Task: estimate the HSE06 ΔSCF on r2SCAN+rVV10 geometries result for a Cl atom (bonded to Hf, and to Hf of the surface) of intact adsorbed HfCl4 on surface-hydroxylated m-HfO2(001) (7.6 OH_br/nm²) (θ = 0.95 nm⁻²) (remark: not checked against measurements; partly dissociated, with a bond stretched by over 18%).
Answer: ΔBE(Cl 2p3/2) vs. Cl bonded to Hf in HfCl4(g) -2.81 eV